Calculated properties

compound & symmetry & functional & result \\
\hline
BaCo$_{2}$Ga$_{3}$ & Cmcm & DFT (r2SCAN) & average QTAIM atomic volume of Ba 25.0 Å3; average QTAIM atomic volume of Co 14.8 Å3; average QTAIM atomic volume of Ga 17.7 Å3 \\
Sc$_{8}$PdAg$_{2}$ & C2/m & DFT (r2SCAN) & average QTAIM atomic volume of Sc 15.1 Å3; average QTAIM atomic volume of Pd 41.5 Å3; average QTAIM atomic volume of Ag 39.0 Å3 \\
LiTiO$_{2}$ & Fddd & r2SCAN+U & average QTAIM atomic volume of Li 2.8 Å3; average QTAIM atomic volume of Ti 7.9 Å3; average QTAIM atomic volume of O 12.9 Å3 \\
Fe$_{3}$Co$_{4}$Pt & P4/mmm & DFT (r2SCAN) & average QTAIM atomic volume of Fe 10.7 Å3; average QTAIM atomic volume of Co 11.2 Å3; average QTAIM atomic volume of Pt 18.1 Å3 \\
Cu$_{2}$Zn$_{7}$Ga$_{2}$ & C2/m & DFT (r2SCAN) & average QTAIM atomic volume of Cu 13.2 Å3; average QTAIM atomic volume of Zn 14.1 Å3; average QTAIM atomic volume of Ga 16.1 Å3 \\
Rb2CeTe3O12 & R-3m & DFT (r2SCAN) & average QTAIM atomic volume of Rb 29.9 Å3; average QTAIM atomic volume of Ce 15.7 Å3; average QTAIM atomic volume of Te 8.4 Å3; average QTAIM atomic volume of O 15.8 Å3 \\
FeCo$_{2}$Pt$_{6}$ & C2/m & DFT (r2SCAN) & average QTAIM atomic volume of Fe 9.7 Å3; average QTAIM atomic volume of Co 10.1 Å3; average QTAIM atomic volume of Pt 16.4 Å3 \\
La2MgNi4Ga3 & P-4m2 & DFT (r2SCAN) & average QTAIM atomic volume of La 21.8 Å3; average QTAIM atomic volume of Mg 6.6 Å3; average QTAIM atomic volume of Ni 18.5 Å3; average QTAIM atomic volume of Ga 18.0 Å3 \\
YZr$_{2}$Co$_{2}$ & I4/mmm & DFT (r2SCAN) & average QTAIM atomic volume of Y 17.1 Å3; average QTAIM atomic volume of Zr 17.0 Å3; average QTAIM atomic volume of Co 23.3 Å3 \\
Co2GaGe & P4/mmm & DFT (r2SCAN) & average QTAIM atomic volume of Co 11.5 Å3; average QTAIM atomic volume of Ga 11.8 Å3; average QTAIM atomic volume of Ge 12.5 Å3 \\
YbCuW$_{2}$O$_{8}$ & P2/c & DFT (r2SCAN) & average QTAIM atomic volume of Yb 12.8 Å3; average QTAIM atomic volume of Cu 10.8 Å3; average QTAIM atomic volume of W 9.1 Å3; average QTAIM atomic volume of O 13.0 Å3 \\
C$_{12}$H$_{10}$CuN$_{6}$S$_{2}$ & C2/c & r2SCAN+rVV10 & average QTAIM atomic volume of Cu 11.0 Å3; average QTAIM atomic volume of C 9.6 Å3; average QTAIM atomic volume of N 15.3 Å3; average QTAIM atomic volume of H 5.1 Å3; average QTAIM atomic volume of S 30.0 Å3 \\
Gd3UO4Br4 & Amm2 & r2SCAN+rVV10 & average QTAIM atomic volume of Gd 15.6 Å3; average QTAIM atomic volume of U 19.9 Å3; average QTAIM atomic volume of O 12.1 Å3; average QTAIM atomic volume of Br 31.9 Å3 \\
Cs$_{2}$CoU$_{3}$O$_{12}$ & R$\bar{3}$m & r2SCAN+U & average QTAIM atomic volume of Cs 38.1 Å3; average QTAIM atomic volume of Co 6.7 Å3; average QTAIM atomic volume of U 14.2 Å3; average QTAIM atomic volume of O 15.2 Å3 \\
Nb$_{6}$GaSn & Amm2 & DFT (r2SCAN) & average QTAIM atomic volume of Nb 17.2 Å3; average QTAIM atomic volume of Ga 18.4 Å3; average QTAIM atomic volume of Sn 22.3 Å3 \\
ScNi$_{2}$Zn$_{4}$ & I4/mmm & DFT (r2SCAN) & average QTAIM atomic volume of Sc 11.2 Å3; average QTAIM atomic volume of Ni 13.4 Å3; average QTAIM atomic volume of Zn 14.4 Å3 \\
Y2MgCu3 & P-3m1 & DFT (r2SCAN) & average QTAIM atomic volume of Y 16.1 Å3; average QTAIM atomic volume of Mg 6.9 Å3; average QTAIM atomic volume of Cu 25.1 Å3 \\
LaAuZn$_{2}$ & Cmcm & DFT (r2SCAN) & average QTAIM atomic volume of La 22.0 Å3; average QTAIM atomic volume of Au 25.8 Å3; average QTAIM atomic volume of Zn 17.2 Å3 \\
Ti$_{4}$Co$_{3}$Cu & Pmmm & DFT (r2SCAN) & average QTAIM atomic volume of Ti 10.2 Å3; average QTAIM atomic volume of Co 17.2 Å3; average QTAIM atomic volume of Cu 16.7 Å3 \\
HfTa$_{4}$B$_{6}$ & Cmmm & DFT (r2SCAN) & average QTAIM atomic volume of Hf 10.9 Å3; average QTAIM atomic volume of Ta 13.0 Å3; average QTAIM atomic volume of B 9.4 Å3 \\
MnFe$_{2}$PtN & P4/mmm & DFT (r2SCAN) & average QTAIM atomic volume of Mn 9.4 Å3; average QTAIM atomic volume of Fe 9.8 Å3; average QTAIM atomic volume of Pt 21.2 Å3; average QTAIM atomic volume of N 8.8 Å3 \\
V$_{3}$Fe & P4/mmm & DFT (r2SCAN) & average QTAIM atomic volume of V 12.0 Å3; average QTAIM atomic volume of Fe 14.8 Å3 \\
Mg4Rh & I4/m & DFT (r2SCAN) & average QTAIM atomic volume of Mg 9.8 Å3; average QTAIM atomic volume of Rh 55.3 Å3 \\
W2Cr4Al3C3 & C2/c & DFT (r2SCAN) & average QTAIM atomic volume of W 17.0 Å3; average QTAIM atomic volume of Cr 11.0 Å3; average QTAIM atomic volume of Al 12.3 Å3; average QTAIM atomic volume of C 9.4 Å3 \\
Ca$_{5}$MnS$_{6}$ & C2/m & DFT (r2SCAN) & average QTAIM atomic volume of Ca 13.1 Å3; average QTAIM atomic volume of Mn 12.8 Å3; average QTAIM atomic volume of S 31.2 Å3 \\
LaYAu$_{2}$Ga$_{2}$ & P$\bar{3}$m1 & DFT (r2SCAN) & average QTAIM atomic volume of La 23.1 Å3; average QTAIM atomic volume of Y 14.8 Å3; average QTAIM atomic volume of Au 28.4 Å3; average QTAIM atomic volume of Ga 19.6 Å3 \\
gamma-MnO(OH) & P21/c & r2SCAN+U & average QTAIM atomic volume of Mn 8.1 Å3; average QTAIM atomic volume of O 12.4 Å3; average QTAIM atomic volume of H 1.3 Å3 \\
Ni$_{3}$S & C2 & DFT (r2SCAN) & average QTAIM atomic volume of Ni 10.9 Å3; average QTAIM atomic volume of S 14.1 Å3 \\
EuPo & Fm$\bar{3}$m & r2SCAN+rVV10 & average QTAIM atomic volume of Eu 22.9 Å3; average QTAIM atomic volume of Po 51.3 Å3 \\
Ba$_{4}$PtF & Cmcm & DFT (r2SCAN) & average QTAIM atomic volume of Ba 51.7 Å3; average QTAIM atomic volume of Pt 46.5 Å3; average QTAIM atomic volume of F 17.5 Å3 \\
Ti$_{4}$TaBi & P$\bar{1}$ & DFT (r2SCAN) & average QTAIM atomic volume of Ti 14.6 Å3; average QTAIM atomic volume of Ta 24.3 Å3; average QTAIM atomic volume of Bi 30.8 Å3 \\
Cu$_{3}$Mn$_{3}$Te$_{2}$O$_{16}$ & Cm & r2SCAN+U & average QTAIM atomic volume of Cu 8.5 Å3; average QTAIM atomic volume of Mn 6.8 Å3; average QTAIM atomic volume of Te 8.9 Å3; average QTAIM atomic volume of O 12.7 Å3 \\